First-principles data

* Ti3Pt on top of a-ZrO2: DFT (r2SCAN) (remark: a learned potential made the glass) work function Φ of the detached electrode 3.596 eV, unrelaxed W_ad 3.928 J m-2
* crystalline HfAlN2 on top of a-HfO2, with 4.5 O/nm² at the interface: DFT (r2SCAN) (remark: a learned potential made the glass) work function Φ of the detached electrode 5.418 eV
* Rh3W on top of a-HfO2: DFT (r2SCAN) (remark: a learned potential made the glass) work function Φ of the detached electrode 4.516 eV, unrelaxed W_ad 1.842 J m-2
* AgGa on top of a-ZrO2: DFT (r2SCAN) (remark: a learned potential made the glass) work function Φ of the detached electrode 4.179 eV, unrelaxed W_ad 0.758 J m-2
* crystalline Mo3NbN4 on amorphous ZrO2 with 2 O/nm² between them: DFT (r2SCAN) (remark: a learned potential made the glass) work function Φ of the detached electrode 4.789 eV, unrelaxed W_ad 3.345 J m-2
* largely disordered Y3Ru on top of a-HfO2: DFT (r2SCAN) (remark: a learned potential made the glass) work function Φ of the detached electrode 2.976 eV, unrelaxed W_ad 3.753 J m-2
* largely disordered IrTi on top of a-HfO2: DFT (r2SCAN) (remark: a learned potential made the glass) work function Φ of the detached electrode 3.680 eV, unrelaxed W_ad 4.149 J m-2
* crystalline VZrN2 on top of a-HfO2: DFT (r2SCAN) (remark: a learned potential made the glass) work function Φ of the detached electrode 2.793 eV, unrelaxed W_ad 2.245 J m-2